## monoclinic Li$_2$Cu$_2$TeO$_6$ (001) (C2/m), terminated by half a layer of Li, with 2 O, pattern: 2 of 2 that end so beneath
r2SCAN meta-GGA results
sphere-integrated magnetic moment of the topmost copper atoms: 0.65 μB

## Rb2CoCl4 (Pnma), (001) surface, ending in Rb over 2 Cl, pattern: 2 of 2 that end so
r2SCAN+U+rVV10 results
sphere-integrated magnetic moment of the topmost cobalt atoms: 2.56 μB

## tetragonal CoPd$_2$Pt (100) (P4mm), terminated by half a layer of PdPt, with CoPd beneath
r2SCAN meta-GGA results
sphere-integrated magnetic moment of the topmost platinum atoms: 0.36 μB
sphere-integrated magnetic moment of the topmost palladium atoms: 0.34 μB
sphere-integrated magnetic moment of the topmost cobalt atoms: 2.28 μB

## tetragonal CaMnGe (001) (P4/nmm), Ca-terminated, with Ge beneath
r2SCAN meta-GGA results
sphere-integrated magnetic moment of the topmost manganese atoms: 3.90 μB

## orthorhombic CuGeO3 (Pmma), (001) surface, ending in O over Ge and 2 O
r2SCAN+rVV10 results
sphere-integrated magnetic moment of the topmost copper atoms: 0.68 μB

## Cr3S4-type FeTi$_2$S$_4$ (20-1) (C2/m), S-terminated, with Ti beneath
r2SCAN meta-GGA results
sphere-integrated magnetic moment of the topmost titanium atoms: 0.25 μB
sphere-integrated magnetic moment of the topmost iron atoms: 2.95 μB

## triclinic La$_4$Cu$_6$MnS$_{10}$ (001) (P-1), terminated by half a layer of S, with Cu beneath
r2SCAN meta-GGA results
sphere-integrated magnetic moment of the topmost manganese atoms: 4.34 μB

## PbCl2-type EuCl$_2$ (011), Cl-terminated, with Cl and Eu beneath
r2SCAN+rVV10 results
sphere-integrated magnetic moment of the topmost europium atoms: 6.89 μB